Calculated properties

RPBE on r²SCAN+rVV10 geometries run on K/1H-MoS₂ free-standing monolayer with two adjacent top-face S monovacancies (one K atom) (remark: not checked against measurements) finished: out-of-plane diffusion barrier across the sheet from the top side, from the landing site = 9.57 eV, ΔE‡ for upward passage through the sheet, relative to the landing site on the lower face = 9.36 eV
rev-vdW-DF2 on r²SCAN+rVV10 geometries run on one Mn atom on free-standing pristine monolayer 1H-MoSe2 (remark: not checked against measurements; assumes that the spin changes freely) finished: through-sheet diffusion barrier from where the atom lands = 0.29 eV
r²SCAN+rVV10 run on single Mn atom on free-standing monolayer 1H-MoTe₂ with one Te of the top layer substituted by O (remark: not checked against measurements; assumes that the spin changes freely) finished: out-of-plane diffusion barrier across the sheet from the top side, from the landing site = 1.43 eV, ΔE‡ for upward passage through the sheet, relative to the landing site on the lower face = 0.62 eV, barrier to cross the sheet from its most stable binding site = 1.49 eV
r²SCAN+rVV10 run on one Co atom on free-standing graphene with a four-atom hole (one C and its three neighbours) whose 6 rim atoms each carry one H (remark: not checked against measurements; leaving the opening costs more) finished: through-sheet diffusion barrier from where the atom lands = 0.83 eV
RPBE on r²SCAN+rVV10 geometries run on one Ag atom on free-standing monolayer 1H-MoSe2 with a vacancy of one Mo and three of its Se neighbours (cut from the upper face) (remark: not checked against measurements; leaving the opening costs more) finished: out-of-plane diffusion barrier across the sheet from the top side, from the landing site = 0.25 eV, ΔE‡ for upward passage through the sheet, relative to the landing site on the lower face = 0.14 eV, barrier to cross the sheet from its most stable binding site = 0.28 eV
HSE06+rVV10 on r²SCAN+rVV10 geometries run on Pt/1H-MoSe₂ monolayer with one upper-face Se monovacancy (one Pt atom, no substrate) (remark: not checked against measurements) finished: out-of-plane diffusion barrier across the sheet from the top side, from the landing site = 4.24 eV, ΔE‡ for upward passage through the sheet, relative to the landing site on the lower face = 1.19 eV
HSE06+rVV10 on r²SCAN+rVV10 geometries run on one Hf atom on free-standing monolayer 1H-WS2 with two neighbouring S vacancies in the upper face (remark: not checked against measurements; from below, a trap on the path costs more to leave) finished: out-of-plane diffusion barrier across the sheet from the top side, from the landing site = 4.69 eV, ΔE‡ for upward passage through the sheet, relative to the landing site on the lower face = 0.81 eV
r²SCAN+rVV10 run on one Hf atom on free-standing pristine monolayer 1T-TiS2 (remark: not checked against measurements; a trap on the path costs more to leave) finished: through-sheet diffusion barrier from where the atom lands = 1.45 eV
r²SCAN+rVV10 run on Au adatom on a free-standing 1T-TiS₂ monolayer containing a single top-layer S vacancy (remark: not checked against measurements) finished: out-of-plane diffusion barrier across the sheet from the top side, from the landing site = 2.62 eV, ΔE‡ for upward passage through the sheet, relative to the landing site on the lower face = 0.84 eV
HSE06+rVV10 on r²SCAN+rVV10 geometries run on single Hf atom on suspended h-BN monolayer with a tetravacancy centred on one N whose 6 edge atoms are each terminated by one H (remark: not checked against measurements; a trap on the path costs more to leave) finished: through-sheet diffusion barrier from where the atom lands = 1.33 eV
rev-vdW-DF2 on r²SCAN+rVV10 geometries run on one Zr atom on free-standing monolayer 1T-PtSe2 with one Se vacancy in the upper face (remark: not checked against measurements; may not be converged; assumes that the spin changes freely; leaving the opening costs more) finished: out-of-plane diffusion barrier across the sheet from the top side, from the landing site = 3.17 eV, ΔE‡ for upward passage through the sheet, relative to the landing site on the lower face = 0.14 eV
rev-vdW-DF2 on r²SCAN+rVV10 geometries run on Y/1H-WS₂ monolayer with one upper-face S monovacancy (one Y atom, no substrate) (remark: not checked against measurements) finished: out-of-plane diffusion barrier across the sheet from the top side, from the landing site = 7.94 eV, ΔE‡ for upward passage through the sheet, relative to the landing site on the lower face = 5.17 eV
rev-vdW-DF2 on r²SCAN+rVV10 geometries run on one Au atom on free-standing monolayer 1T-SnS2 with two S vacancies, one in each face and as close as they can be (remark: not checked against measurements; leaving the opening costs more) finished: through-sheet diffusion barrier from where the atom lands = 1.00 eV
r²SCAN+rVV10 run on Ti single atom + V_Se(top) in free-standing GaSe monolayer (remark: not checked against measurements; may not be converged; a trap on the path costs more to leave; from below, a trap on the path costs more to leave; leaving the opening costs more) finished: out-of-plane diffusion barrier across the sheet from the top side, from the landing site = 1.26 eV, ΔE‡ for upward passage through the sheet, relative to the landing site on the lower face = 0.12 eV
HSE06+rVV10 on r²SCAN+rVV10 geometries run on one Ta atom on free-standing monolayer 1H-WSe2 with two Se vacancies, one in each face and as close as they can be (remark: not checked against measurements; leaving the opening costs more) finished: through-sheet diffusion barrier from where the atom lands = 1.98 eV
RPBE on r²SCAN+rVV10 geometries run on Cr/1H-WSe₂ monolayer with one upper-face Se monovacancy (one Cr atom, no substrate) (remark: not checked against measurements; assumes that the spin changes freely) finished: out-of-plane diffusion barrier across the sheet from the top side, from the landing site = 2.83 eV, ΔE‡ for upward passage through the sheet, relative to the landing site on the lower face = 1.21 eV
r²SCAN+rVV10 run on one Sc atom on free-standing pristine monolayer 1T-PtSe2 (remark: not checked against measurements; may not be converged; a trap on the path costs more to leave) finished: through-sheet diffusion barrier from where the atom lands = 0.30 eV
RPBE on r²SCAN+rVV10 geometries run on Au single atom + 2 V_S2 (adjacent columns) in free-standing 1H-MoS₂ monolayer (remark: not checked against measurements; leaving the opening costs more) finished: through-sheet diffusion barrier from where the atom lands = 2.76 eV
RPBE on r²SCAN+rVV10 geometries run on one Pt adatom on free-standing monolayer h-BN with a four-atom hole (one N and its three neighbours) whose 6 rim atoms are replaced by O (remark: not checked against measurements) finished: through-sheet diffusion barrier from where the atom lands = 1.17 eV
r²SCAN+rVV10 run on single Zr adatom on free-standing monolayer h-BN containing a B monovacancy with its 3 edge atoms substituted by O (remark: not checked against measurements; a trap on the path costs more to leave; the highest hop lies on one face, not in the crossing; assumes that the spin changes freely) finished: through-sheet diffusion barrier from where the atom lands = 1.24 eV
rev-vdW-DF2 on r²SCAN+rVV10 geometries run on one Ta atom on free-standing monolayer 1T-HfSe2 with two Se vacancies, one in each face and as close as they can be (remark: not checked against measurements; the empty opening is metastable) finished: through-sheet diffusion barrier from where the atom lands = 1.22 eV
HSE06+rVV10 on r²SCAN+rVV10 geometries run on one iron atom on free-standing graphene with a six-atom hole (one ring) whose 6 rim atoms each carry one fluorine atom (remark: not checked against measurements; a trap on the path costs more to leave; assumes that the spin changes freely) finished: through-sheet diffusion barrier from where the atom lands = 0.97 eV
HSE06+rVV10 on r²SCAN+rVV10 geometries run on single gold adatom on suspended monolayer GaSe without defects (remark: not checked against measurements; may not be converged; a trap on the path costs more to leave) finished: through-sheet diffusion barrier from where the atom lands = 0.90 eV
r²SCAN+rVV10 run on one lithium atom on free-standing graphene with a six-atom hole (one ring) whose 6 rim atoms each carry one fluorine atom (remark: not checked against measurements; the atom falls into the opening, which then holds it; leaving the opening costs more) finished: through-sheet diffusion barrier from where the atom lands = 0.00 eV
RPBE on rev-vdW-DF2 geometries run on one Co atom on free-standing monolayer 1H-NbS2 with two S vacancies, one in each face and as close as they can be (remark: not checked against measurements) finished: through-sheet diffusion barrier from where the atom lands = 1.54 eV
RPBE on r²SCAN+rVV10 geometries run on Y (single atom) / free-standing pristine 1L 1T-HfSe₂ (remark: not checked against measurements; may not be converged; assumes that the spin changes freely) finished: through-sheet diffusion barrier from where the atom lands = 2.44 eV
HSE06+rVV10 on r²SCAN+rVV10 geometries run on Re adatom on free-standing single-layer 1H-MoS₂ with a 21.8° tilt boundary of 5- and 7-fold rings containing Mo-Mo bonds (remark: not checked against measurements; the saddle is unconfirmed; leaving the opening costs more) finished: through-sheet diffusion barrier from where the atom lands = 0.53 eV
rev-vdW-DF2 on r²SCAN+rVV10 geometries run on isolated Pt atom on substrate-free 1H-MoTe₂ single layer with a through-thickness Te divacancy, one Te atom missing from each face at the same lateral site (remark: not checked against measurements; a trap on the path costs more to leave; leaving the opening costs more) finished: through-sheet diffusion barrier from where the atom lands = 0.59 eV
r²SCAN+rVV10 on rev-vdW-DF2 geometries run on one Sc atom on defect-free freestanding single-layer 1H-TaS₂ (remark: not checked against measurements; noisy, as this method makes the sheet falsely magnetic) finished: through-sheet diffusion barrier from where the atom lands = 4.54 eV
r²SCAN+rVV10 run on one Mo atom on free-standing monolayer 1H-MoTe2 with one Mo vacancy (remark: not checked against measurements; a trap on the path costs more to leave; leaving the opening costs more) finished: through-sheet diffusion barrier from where the atom lands = 0.25 eV
RPBE on r²SCAN+rVV10 geometries run on one Ni atom on free-standing monolayer 1T-ZrS2 with one S vacancy in the upper face (remark: not checked against measurements) finished: out-of-plane diffusion barrier across the sheet from the top side, from the landing site = 1.51 eV, ΔE‡ for upward passage through the sheet, relative to the landing site on the lower face = 2.18 eV
HSE06+rVV10 on r²SCAN+rVV10 geometries run on isolated W atom on substrate-free 1H-WSe₂ single layer with a through-thickness Se divacancy, one Se atom missing from each face at the same lateral site (remark: not checked against measurements; assumes that the spin changes freely; leaving the opening costs more) finished: through-sheet diffusion barrier from where the atom lands = 1.73 eV